First-principles data

crystal & case & method & remark & defect level (0/-1) above E$_{V}$ of 4H-SiC [eV] \\
\hline
H interstitial near the SiO$_{2}$/4H-SiC(1$\bar{1}$00) interface & 0.1 Å into the 4H-SiC from interface 1, bonded to 1 O at charge +1, bonded to 1 O at charge -1 & TASK & one site in one model; the H stays a proton, with its electrons on the stack's own atoms; its depth differs with its charge; the same calculation in HSE06 missed its lab check & 2.00 \\